DFT results

r²SCAN run on Sr4InGe3 [Pmm2, #25] finished: real part of the relative permittivity at 633 nm = 11, dielectric loss factor ε″ at 633 nm wavelength = 12